We ran r2SCAN + defect scattering theory on interstitial N in Zr2Si (I4/mcm) (remark: not checked against measurements) and found that its isotropic average of the dilute-limit defect resistivity per at.% is 49.7 μΩ cm per at.%, its dilute-limit defect resistivity per at.% for current along a is 65.6 μΩ cm per at.% and its out-of-plane (c-axis) residual resistivity per at.%, dilute limit is 18.1 μΩ cm per at.%.

We ran LAK + defect scattering theory on an interstitial carbon atom in CaSi (#63) (remark: not checked against measurements) and found that its isotropic average of the dilute-limit defect resistivity per at.% is 74.2 μΩ cm per at.%.

When an interstitial oxygen atom in RhSi (#198) is calculated with LAK + defect scattering theory (remark: not checked against measurements; only the initial slope, as a whole at.% may add far less), the residual resistivity increase per at.% of defects, dilute limit is 568 μΩ cm per at.%.

When Ta on Al's site in CuAl2 (I4/mcm) is calculated with RPBE + defect scattering theory (remark: not checked against measurements), the isotropic average of the dilute-limit defect resistivity per at.% is 12.6 μΩ cm per at.%.

We ran r2SCAN + defect scattering theory on magnesium incorporated on the aluminum sublattice in RuAl (#221) (remark: not checked against measurements) and found that its residual resistivity increase per at.% of defects, dilute limit is 0.381 μΩ cm per at.%.

When In on W's site in W (Im-3m) is calculated with LAK + defect scattering theory (remark: spin-orbit coupling would change it), the residual resistivity increase per at.% of defects, dilute limit is 14.3 μΩ cm per at.%.

When off-center H on Ru's site in Ru (P63/mmc) is calculated with RPBE + defect scattering theory, the isotropic average of the dilute-limit defect resistivity per at.% is 7.14 μΩ cm per at.%.

When a substitutional hafnium atom in Ta (#229) is calculated with LAK + defect scattering theory, the residual resistivity increase per at.% of defects, dilute limit is 1.08 μΩ cm per at.%.